Calculated properties

- HfZr₃O₈ [#115], -0.8% biaxial strain in the (001) plane: PBEsol (remark: doubtful) hole conductivity effective mass (directional harmonic mean) 1.211 m₀
- Bi₂O₃ [#164]: revTPSS hole conductivity effective mass (directional harmonic mean) 1.002 m₀
- Ga₄PAs₃ [#160], -4.5% uniaxial strain along [0001], other dimensions held: PW91 hole conductivity effective mass (directional harmonic mean) 0.136 m₀
- SbNbS₄ [#82]: PBEsol hole conductivity effective mass (directional harmonic mean) 0.506 m₀